| Compound | Symmetry | Case | Functional | Remark | Result |
|---|---|---|---|---|---|
| gas-phase ligand-exchange reaction WH2(CH3)4 + SiH4 → WH3(CH3)3 + SiH3CH3 | - | - | r2SCAN-D4//ωB97X-D3(BJ) | not checked against measurements | ΔH_rxn at 298 K -55.7 kJ mol⁻¹ |
| subsurface C interstitial at the Si-terminated ZrSi2(021) surface | - | axes c < a < b, 1.6×10¹⁴ C atoms/cm², most stable site 2.58–5.16 Å deep | r2SCAN+rVV10 on rescaled rev-vdW-DF2 geometries | the same calculation in rev-vdW-DF2 missed its lab check on pure metals | absorption energy (C referenced to gas-phase CH4 − 2 H2, negative = exothermic) 3.79 eV; E − E(C on surface) 2.21 eV |
| single Al adatom on the W(211) surface | - | - | transition-state theory on PBEsol | the same calculation in r2SCAN+rVV10 missed its lab check on barriers; the prefactor is assumed, and may be tenfold off | Γex per path for adatom exchange with a surface atom at 25 °C 2.6e-26 s⁻¹; Γex per path for adatom exchange with a surface atom at 100 °C 1.2e-18 s⁻¹; Γex per path for adatom exchange with a surface atom at 250 °C 7.2e-10 s⁻¹; Γex per path for adatom exchange with a surface atom at 400 °C 5.1e-05 s⁻¹ |
| an O vacancy near the interface of ZrO2/SiO2 on Si(001) | - | 2.7 Å into the amorphous SiO2 from interface 3, the second interface of SiO2 with ZrO2, at a site bonded to 1 Si + 1 Zr | r2SCAN | one site in one model; includes a wider rearrangement of the stack; the same calculation in HSE06 missed its lab check | defect effective U parameter centered on charge state +1 0.19 eV |
| dissociative ionization of gaseous Fe(CO)3(PF3) to Fe(CO)3⁺ + PF3 + 2e⁻ by electron impact | - | - | PBE0-D3(BJ)//ωB97X-D3(BJ) | not checked against measurements; a ground state's spin is unsure | thermochemical threshold at 0 K 8.42 eV |
| bare tetragonal SrTiO3(001), TiO2-ended | - | ordered monolayer of the phosphonic acid C10H6F17O3P (R-PO(OH)2 → RPO3H* + H*, R = 1H,1H,2H,2H-perfluorodecyl, H* on a surface anion), coverage 3.3 molecules nm⁻², 1 per surface cell | BEEF-vdW on rev-vdW-DF2 geometries | this kind of calculation missed its lab check; such changes were mostly too negative | Φ_coated − Φ_uncoated (step in E_vac at zero band bending) 1.04 eV |
| P-4m2 phase of Si3Ge with oxygen substituted for 6.25% of its germanium atoms (7.5×10²⁰ dopants per cm³) | - | ordered alloy, periodic array of neutral dopants, at the undoped r2SCAN lattice, site symmetry mm2, no spin-orbit coupling | TASK on r2SCAN geometries | not checked against measurements | conduction valley energy at k = 0.33·Z (from Γ) relative to the CBM in the undoped host 0.254 eV; change on doping in the energy of the conduction valley at 0.33 of the way from Γ to Z relative to the band edge -0.254 eV |
| wurtzite gallium nitride | - | v_Ga-In_Ga pair, charge 0, spin 3/2, about Cs symmetry, nucleus: Ga with 4 N at 1.93 to 1.94 Å, 1.94 Å from the atom with the most spin | PBEsol on HSE06 geometries | the isotropic part lacks core polarization | isotropic hyperfine parameter a(⁶⁹Ga) -27.3 MHz; ⁶⁹Ga anisotropic hyperfine parameter b (A∥ = a + 2b) 1.08 MHz |
| gas-phase dissociative ionization e⁻ + FeCpH(CO) → FeCp(CO)⁺ + H + 2 e⁻ | - | - | CCSD(T)//ωB97X-D3(BJ) | not checked against measurements; some of this molecule's thresholds have a large triples correction; a ground state's spin is unsure | thermochemical threshold at 0 K 9.46 eV |
| bare monoclinic WO3(001) | - | ordered monolayer of the thiol C7H8S (R-SH → RS* + H*, R = benzyl, H* on a surface anion) | BEEF-vdW on rev-vdW-DF2 geometries | this kind of calculation missed its lab check; at one density or more, protons moved, so the layer isn't quite the equation's product | packing density with the lower energy per molecule (1.84 vs. 3.69) 3.69 molecules/nm² |
| reaction Mo(CH2CHCH2)Cp(CO)2* + O* → Mo(CH2CHCH2)(CO)2* + cyclo[CH(O)CHCHCHCH]* on Mo(321) precovered with 10.8 O per nm² | - | 1.67 nm² of surface per periodic cell | RPBE//rev-vdW-DF2 | an adsorbed state may be short-lived; it may split as it lands; the barrier may be far too high, as the path may not begin at the reactant's lowest pose; only an estimate, as no saddle converged | reaction barrier referenced to the separately adsorbed reactants 4.61 eV |
| clean hexagonal La2O3(0001) slab | - | ordered monolayer of the alcohol C10H5F17O (R-OH → RO* + H*, R = 1H,1H,2H,2H-perfluorodecyl, H* on a surface anion) | optB88-vdW on rev-vdW-DF2 geometries | this kind of calculation missed its lab check; at one density or more, includes a rearrangement of the surface | energetically most favorable coverage on a per-molecule basis (out of 2.49, 2.99 and 3.74) 3.74 molecules/nm² |
| fluorinated bixbyite In2O3(111), with 3.4 F per nm² | - | ligand transfer F* + SiCl2(CH3)2 → Cl* + SiFCl(CH3)2, which hands Cl to a top In atom (originally bonded to 3 O and 3 F), 1.78 nm² cell | transition-state theory on HSE06-D3(BJ)//r2SCAN+rVV10 | r2SCAN+rVV10 missed its lab check on barriers; the reagent may bind far more strongly at the surface's O | log10 of the kinetic constant in s⁻¹ for the adsorbed molecule passing over the barrier at 150 °C 1.9; log10 of the kinetic constant in s⁻¹ for the adsorbed molecule passing over the barrier at 250 °C 3.7; log10 of the kinetic constant in s⁻¹ for the adsorbed molecule passing over the barrier at 350 °C 4.9 |
| rhodium (111) surface, bare before adsorption, with 5.4 × 10¹⁴ I atoms/cm² adsorbed | - | simulation cell with a 0.75 nm² cross-section parallel to the surface | rev-vdW-DF2//r2SCAN+rVV10 | r2SCAN+rVV10 missed its lab check on level shifts; r2SCAN+rVV10's magnetism here may be an artefact | work function (WF) 4.37 eV; change in work function from the unmodified surface -1.07 eV |
| slab model of the tetragonal HfO2 (112) surface (P42/nmc, free-standing, 8 cation layers) | - | Miller indices refer to a 3.6 × 3.6 × 5.2 Å cell, 3 O per 36 Å² cell on each surface replaced by 2 F each | r2SCAN+rVV10 | not checked against measurements; it may have no barrier to the lower form; only metastable | layer-averaged bond length for cation layer 7 (layer 1 at the face with the higher vacuum level) 2.130 Å; layer-averaged bond length for cation layer 8 (layer 1 at the face with the higher vacuum level) 2.051 Å |
| In in place of one Ni atom 1.7 Å below the ferromagnetic Ni(100) surface | - | - | rev-vdW-DF2 | this method missed its lab check on pure metals | substitution energy ΔE_sub (In source: InH3 gas minus 3/2 H2, Ni sink: bulk ferromagnetic Ni) -1.75 eV; impurity segregation energy, E(this site) − E(same site type 5.2 Å deep) 0.09 eV |
| corundum (alumina) | - | vanadium incorporated on the aluminum sublattice, charge +1, spin 1/2, about C1 symmetry, nucleus: Al with 6 O at 1.84 to 1.98 Å, 3.55 Å from the atom with the most spin | PBEsol on HSE06 geometries | - | ²⁷Al quadrupolar coupling constant 2.35 MHz; net unpaired spin inside the atomic Voronoi polyhedron 0.004 electrons |
| gas-phase ligand-exchange reaction Al(CH3)2Cl + SiH2I2 → Al(CH3)2I + SiH2ClI | - | - | CCSD(T)//ωB97X-D3(BJ) | not checked against measurements | ΔH_rxn at 298 K -0.6 kJ mol⁻¹ |
| the gas-phase ion-pair formation e⁻ + SiH(NMe2)3 → SiH(NMe2)2⁻ + NMe2⁺ (rearranged) + e⁻ | - | - | ωB97M-V//ωB97X-D3(BJ) | not checked against measurements | thermochemical threshold at 0 K 8.83 eV |
| product complex of the gas-phase protolysis Ti(N(CH3)2)3Cp + N2H4 → Ti(N(CH3)2)2(NH2NH)Cp + HN(CH3)2 | - | spin-zero state | ωB97X-D3(BJ) | - | H-N bond distance (bond that forms during the reaction) 1.02 Å; bond order (Mayer) of the H–N bond formed on going from reactants to products 0.94 |
| Mo interstitial in a-ZrO2 | - | charge state +6, EF at midgap, averaged over the lowest-energy site of each cell | HSE06 on r2SCAN geometries | not checked against measurements; a learned potential made the glass; this method may prefer other sites | dissolution energy with respect to a free Mo atom -5.54 eV |
| hafnium disilicide (HfSi2) | Cmcm | freestanding [100]-oriented nanowire, 1.48 nm in diameter,, 39 atoms/cell, cell formula Hf13Si26, 300 K, I ∥ wire axis | PBEsol + non-self-consistent spin-orbit coupling on rescaled r2SCAN geometries | not checked against measurements; partly reconstructed from the ideal cut | G_ball 4.00 G₀; ballistic Landauer conductance per cross-sectional area G/A 0.182 ×10¹⁵ S/m²; Sharvin conductance per unit area relative to the bulk value 0.492; bulk-normalized conductivity (CRTA, same τ as bulk) 0.204 |
| rhombohedral perovskite lanthanum aluminate | - | In_Al defect | r2SCAN with HSE06 band edges | - | most positive stable charge state 1 e; lowest stable charge state 0.00 e |
| monoclinic P21/c Hf0.25Zr0.75O2 with 6.25% cation-site Mg doping and 3.12% of O sites vacant for charge compensation | - | zero stress, one Zr23Hf7Mg2O62 special quasirandom structure (SQS) | r2SCAN+rVV10 | - | mean static dielectric constant at fixed strain 18.2; minimum principal static dielectric constant (clamped, constant strain) 15.8; middle principal static relative permittivity at fixed strain 19.0; largest principal static relative permittivity ε^S 19.9 |